{"formula": "ZnGaNO", "sg": "Pmc21", "xc": "r2SCAN", "average lattice thermal conductivity at 300 K [W m-1 K-1]": 38.43, "average κL at 300 K (isotopically pure) [W m-1 K-1]": 40.12}
{"formula": "MgHgTe2", "sg": "I-42d", "xc": "r2SCAN", "remark": "without LO-TO splitting", "maximum zone-center phonon frequency (no LO-TO splitting) [cm-1]": 255}
{"formula": "intermetallic NbRh", "sg": "P2/m", "case": "6 GPa", "xc": "r2SCAN", "first-shell Rh bond distance (max.) [Å]": 2.884, "relative change in volume ΔV/V0 [%]": -2.459}
{"formula": "Sc₃AlN₄ (scandium aluminum nitride)", "sg": "C2/m", "case": "(001) biaxial strain, ε = -0.75%", "xc": "PBEsol", "average volume per atom [Å³ per atom]": 10.4}
{"formula": "LiScTe₂ (lithium scandium telluride)", "sg": "P3̄m1", "xc": "HSE06", "C13 [GPa]": 15.77, "C33 [GPa]": 62.47, "C44 [GPa]": 22.62, "Hill-averaged Poisson ratio": 0.221, "longitudinal sound speed in the polycrystalline material [km/s]": 3.795, "aggregate shear-wave velocity VS [km/s]": 2.272}
{"formula": "Mg2CdZnSe4", "sg": "P-4m2", "case": "+2% biaxial strain in the (110) plane, other dimensions held", "xc": "r2SCAN+D3(BJ)", "average high-frequency dielectric constant": 5.232, "n_avg (long-wavelength limit, mean over directions)": 2.287}
{"formula": "BeO", "sg": "F-43m", "xc": "AFQMC", "bulk modulus B0 [GPa]": 229, "measured": "BeO (wurtzite, P63mc): bulk modulus 224 GPa"}
{"formula": "WZ InP", "case": "+1% axial strain in the [11̄00] direction", "xc": "PBEsol+D3", "energy difference ΔE with respect to the unstrained lattice [meV per atom]": 0.671, "σ_uniaxial (tensile > 0) [GPa]": 0.852}
{"formula": "Cd₂Be₂S₃Se", "sg": "R3m", "case": "-1.5% axial strain in the [11̄00] direction", "xc": "PBEsol", "wavenumber of the lowest-lying optical phonon at the Brillouin zone centre (negative if imaginary) [cm-1]": 32.33, "average high-frequency dielectric constant": 6.171, "n_avg (long-wavelength limit, mean over directions)": 2.484}
{"formula": "cubic TiAl₃", "case": "+1% [110] uniaxial strain, lateral dimensions fixed", "xc": "revTPSS", "electronic density of states near the Fermi level (within about 0.2 eV) [states/eV per atom]": 0.586, "average Fermi velocity [10⁵ m/s]": 5.190, "energy difference ΔE with respect to the unstrained lattice [meV per atom]": 0.724, "σ_uniaxial (tensile > 0) [GPa]": 2.159}
{"formula": "211 MAX phase V₂AlC", "xc": "HSE06", "electronic density of states near the Fermi level (within about 0.2 eV) [states/eV per atom]": 0.417}
{"formula": "CuIn3Sb2S2", "sg": "P-4m2", "xc": "WC", "electronic density of states near the Fermi level (within about 0.2 eV) [states/eV per atom]": 0.162}
{"formula": "Y₄Ir₂AgAuC₂", "sg": "I4/mmm", "xc": "vdW-DF2", "average volume per atom [Å³ per atom]": 20.7}
{"formula": "Ba₂TeI₂", "sg": "R3̄m", "xc": "optB88-vdW", "average volume per atom [Å³ per atom]": 48.3}
{"formula": "Fr₂RhF₅ (francium rhodium fluoride)", "sg": "P4/mmm", "xc": "LDA", "remark": "doubtful: it includes the strain energy of another functional's geometry", "formation enthalpy [eV per atom]": -2.35}
{"formula": "intermetallic VCo₃Al₂", "sg": "P4/mmm", "case": "+2.4% axial strain in the [001] direction", "xc": "PET-OMat-S (machine-learned potential)", "average volume per atom [Å³ per atom]": 11.8}
{"formula": "intermetallic RuAu", "sg": "P3̄m1", "xc": "PBEsol", "bulk resistivity at room temperature [μΩ·cm]": 15.9}
{"formula": "Ga₃Bi₃Te₄Se₂", "sg": "P1̄", "xc": "r2SCAN", "avg. distance from Se to its 6 NNs [Å]": 3.025}
{"formula": "intermetallic YTiRuAg", "sg": "P4mm", "xc": "LDA", "electronic density of states near the Fermi level (within about 0.2 eV) [states/eV per atom]": 0.888, "average Fermi velocity [10⁵ m/s]": 3.117}
{"formula": "In₂Al₂AsBi₃", "sg": "P3m1", "xc": "PBEsol", "C44 [GPa]": 16.07, "Hill-averaged Poisson ratio": 0.304, "longitudinal sound speed in the polycrystalline material [km/s]": 3.313, "aggregate shear-wave velocity VS [km/s]": 1.757, "θD from elastic constants [K]": 183.4}
{"formula": "intermetallic TaAl₂", "sg": "Cmmm", "xc": "HSE06", "remark": "without LO-TO splitting", "maximum zone-center phonon frequency (no LO-TO splitting) [cm-1]": 381}
{"formula": "AgCa₂Br₅ (silver calcium bromide)", "sg": "C2/c", "xc": "PBEsol", "remark": "without LO-TO splitting", "maximum zone-center phonon frequency (no LO-TO splitting) [cm-1]": 199}
{"formula": "intermetallic BaMg₃La₂", "sg": "P4/mmm", "xc": "PBEsol", "average volume per atom [Å³ per atom]": 32.6}
{"formula": "Mg₄AsPN₆", "sg": "Cm", "xc": "RS-DDH", "calculated Eg [eV]": 5.13}